First-principles data

Crystal & Symmetry & Case & Method & Remark & Result \\
\hline
bare α-Al2O3(1-102) & - & ordered monolayer of the alcohol C4H10O (R-OH → RO* + H*, R = butyl, H* on a surface anion) & BEEF-vdW on rev-vdW-DF2 geometries & this kind of calculation missed its lab check; at one density or more, protons moved, so the layer isn't quite the equation's product & packing density with the lowest energy per molecule (out of 2.74 and 4.11) 4.11 molecules/nm² \\
Ta (tantalum) & Im$\bar{3}$m, no. 229 & vanadium replacing tantalum at the 71-degree mixed (1/2)⟨111⟩ dislocation, Burgers vector b = 1/2⟨111⟩, ξ = ⟨111⟩, glide on (110), linear defect density of 1 per 8.5 Å & PBEsol & the same calculation in r2SCAN missed its lab check & binding energy to the dislocation (positive if they attract) 0.59 eV \\